Calculated properties

In4O4I3Br (Cm, no. 8)
functional: r²SCAN+D3(BJ)-ATM
mean electron effective mass: 0.22 electron masses

HgPbSTe (Pmm2, no. 25)
functional: SOGGA
mean electron effective mass: 0.39 electron masses

InSeS (P21/c, no. 14)
functional: TASK
mean electron effective mass: 0.63 electron masses

SnCdPb4Te6 (P-3m1, no. 164)
functional: DFT-PBEsol
remark: doubtful
mean electron effective mass: 0.12 electron masses

NaZn2AlSe3S (Cm)
functional: DFT-r2SCAN
mean electron effective mass: 0.19 electron masses

AgCuFr2SO3 (Cm, no. 8)
functional: DFT-r2SCAN
remark: doubtful
mean electron effective mass: 1.16 electron masses

Sc2Se3 (Pnma, no. 62)
functional: TASK
mean electron effective mass: 0.53 electron masses

ordered Mg0.5Hg0.5S (P3m1, no. 156)
functional: HISS
mean electron effective mass: 0.19 electron masses

SrGe2I6 (C2/m)
functional: r²SCAN+rVV10
mean electron effective mass: 0.47 electron masses

Sr2Ca2Cd2P2BiSb (Cm, no. 8)
functional: DFT-PBEsol
mean electron effective mass: 0.12 electron masses

SnSi5 (Imm2, no. 44)
functional: DFT (LDA)
remark: doubtful: the gap is so narrow that the bands may be inverted
mean electron effective mass: 0.26 electron masses

TaIrSn (F-43m)
functional: WC
mean electron effective mass: 0.27 electron masses

SnGaNaO4 (I-4, no. 82)
functional: DFT-HSE06
mean electron effective mass: 0.41 electron masses

VH4O2BrCl (Cm, no. 8)
functional: DFT-r2SCAN
remark: not the ground state; doubtful
mean electron effective mass: 1.32 electron masses

TaAlBa2O6 (Fm-3m, no. 225)
functional: DFT-r2SCAN
mean electron effective mass: 0.92 electron masses

BiAgLi2S4 (I-42m, no. 121)
functional: r²SCAN+D4
mean electron effective mass: 0.38 electron masses

Ta2BaO6 (C2/m, no. 12)
functional: r²SCAN+D3(BJ)-ATM
mean electron effective mass: 1.10 electron masses

Po3Se4S2 (P1, no. 1)
functional: HSE06+D3(BJ)
remark: doubtful
mean electron effective mass: 0.19 electron masses

AlAgGeS4 (I-4, no. 82)
functional: DFT-PBEsol
mean electron effective mass: 0.28 electron masses

SrBa2SO6 (Fm-3m, no. 225)
functional: DFT-r2SCAN
mean electron effective mass: 0.51 electron masses

KNaSe6At2 (R3)
functional: DFT-r2SCAN
mean electron effective mass: 0.45 electron masses

PtCd2O4 (Pbam, no. 55)
functional: r²SCAN+rVV10
mean electron effective mass: 0.27 electron masses

Rb2HfCl6 (P-3m1)
functional: DFT-r2SCAN
remark: doubtful
mean electron effective mass: 1.94 electron masses

TiHfGe2C4 (P3m1, no. 156)
functional: DFT-PBEsol
remark: doubtful
mean electron effective mass: 0.48 electron masses

HfIn4O8 (C2/m, no. 12)
functional: DFT-HSE06
mean electron effective mass: 0.31 electron masses

Lu2CN2O2 (P63/mmc)
functional: DFT-PBEsol
mean electron effective mass: 0.62 electron masses

RbLi2PSeS3 (Cm, no. 8)
functional: TASK
mean electron effective mass: 0.73 electron masses

AlInAuAgS2Se2 (C2, no. 5)
functional: PBEsol+D3
mean electron effective mass: 0.17 electron masses

SrCs2I3Cl (Immm, no. 71)
functional: r²SCAN+D4
mean electron effective mass: 0.36 electron masses

Ag2CdTiTe4 (I-42m)
functional: TM
mean electron effective mass: 0.88 electron masses

Pb5S2SeTe2 (C2/m, no. 12)
functional: DFT-r2SCAN
remark: doubtful
mean electron effective mass: 0.16 electron masses

Sc2CdSeTe3 (P1, no. 1)
functional: vdW-DF2
mean electron effective mass: 0.57 electron masses